We ran r2SCAN on Mg1 N5 Sr1 Y1 Zr2 [R3m] and found that its energy above competing phases is 60 meV/atom and its cohesive energy is 5.90 eV/atom. When Ni3SiO5 [R-3m] is calculated with r2SCAN+U, the energy above competing phases is 6 meV/atom. When Cu5 O4 Ru1 [P-1] is calculated with r2SCAN, the energy above competing phases is 49 meV/atom and the states at Fermi level is 0.23 per eV per atom. We ran r2SCAN on Al1 B3 C3 [Pnma] and found that its energy above competing phases is 68 meV/atom. We ran r2SCAN+rVV10 on Ag1 Fe1 Hg2 Te4 [I-42m] and found that its energy above competing phases is 51 meV/atom. We ran r2SCAN on Ga2 O3 Si1 [P2_1] and found that its energy above competing phases is 80 meV/atom and its cohesive energy is 5.16 eV/atom. When Cu1 O2 Pd1 [P2/m] is calculated with r2SCAN+U, the energy above competing phases is 37 meV/atom. When B6 W1 [R-3m] is calculated with r2SCAN, the energy above competing phases is 85 meV/atom, the cohesive energy is 6.54 eV/atom and the states at Fermi level is 0.20 per eV per atom. When Fe4 Ge3 Sn1 Y2 [Amm2] is calculated with r2SCAN, the energy above competing phases is 65 meV/atom and the states at Fermi level is 0.46 per eV per atom. We ran r2SCAN on Mo2 N5 Y1 [Pmmn] and found that its energy above competing phases is 85 meV/atom. We ran r2SCAN on Ca1 Mn3 O4 [Pmn2_1] and found that its energy above competing phases is 48 meV/atom. When Cd1 H6 O12 Pb3 Zn2 [P2_1/c] is calculated with r2SCAN+rVV10, the energy above competing phases is 1 meV/atom. When Mo2 O8 Tc1 [C2/m] is calculated with r2SCAN+U, the energy above competing phases is 23 meV/atom. When Al5 Be2 Ga1 N10 Si2 [P2_1] is calculated with r2SCAN, the energy above competing phases is 28 meV/atom. We ran r2SCAN on La1 N5 Sr3 W1 [P2_1/c] and found that its energy above competing phases is 58 meV/atom and its cohesive energy is 5.32 eV/atom. When Nb1 O5 V1 [P4_2/m] is calculated with r2SCAN, the energy above competing phases is 175 meV/atom.